ordered In0.5Ga0.5N (P3m1)
functional: GFN1-xTB (tight binding)
compression modulus: 86 GPa

Co4Pt2Ni (C2/m)
functional: MACE-MPA-0 (machine-learned potential)
compression modulus: 220 GPa

Ga2CO (P3m1)
functional: DFT-PBEsol
compression modulus: 142 GPa

InGaSe2 (P-3m1)
functional: DFT (LDA)
compression modulus: 30 GPa

ordered Sn0.125Si0.375Ge0.5 (P-43m)
functional: GFN1-xTB (tight binding)
compression modulus: 75 GPa

ordered InP0.8Sb0.2 (R3m)
functional: DFT-PBEsol
compression modulus: 59 GPa

ordered TlIn0.25Ga0.75Se2 (P-42m)
functional: PET-OMAD-S (machine-learned potential)
compression modulus: 30 GPa

HgZnSnSe4 (I-4)
functional: PET-OMAD-S (machine-learned potential)
compression modulus: 29 GPa

HfSnS2Se2 (P2/m)
functional: PBE+D3(BJ)
compression modulus: 36 GPa

Hg2ZnTe2S (Cm)
functional: DFT-r2SCAN
compression modulus: 48 GPa

Mn2ZrSnO6 (R3)
functional: PET-OMat-S (machine-learned potential)
remark: not the ground state
compression modulus: 159 GPa

Y3In2Al2GaN8 (Cm)
functional: PET-OMAD-S (machine-learned potential)
compression modulus: 152 GPa